DFT results

r²SCAN predicts that Zr3TlB5 in R-3m has a magnetic moment of 0.00 μB/atom.
r²SCAN predicts that Pt3Ag in Cmmm has a magnetic moment of 0.00 μB/atom.
r²SCAN predicts that Ti24TaN26 in P3m1 has a magnetic moment of 0.00 μB/atom.
r2SCAN+rVV10 predicts that Li4Ho3ScTe8 in R-3m (remark: 4f moments left out) has a magnetic moment of 0.00 μB/atom.
r2SCAN+rVV10 predicts that PdCuBe4 in F-43m has a magnetic moment of 0.00 μB/atom.
r2SCAN+D4 predicts that V2Mo3Te10 in C2/m has a magnetic moment of 0.00 μB/atom.
r2SCAN+rVV10 predicts that Li2SiTeSe2 in Cmc21 has a magnetic moment of 0.00 μB/atom.
r²SCAN predicts that YNb4C5 in C2/m has a magnetic moment of 0.00 μB/atom.